| formula | symmetry | system | method | result |
|---|---|---|---|---|
| pyrite-type tin dioxide | Pa3̄ | (001) surface plane, 10.2 Å film | SevenNet-0 (machine-learned potential) | surface energy 1.30 J/m² |
| Au (gold) | Im3̄m | substitutional tantalum, 1 in 32 | PBEsol | lattice constant a 3.260 Å; mean distance from the doped site to its 8 nearest neighbours 2.804 Å; change in volume per atom -0.155 % |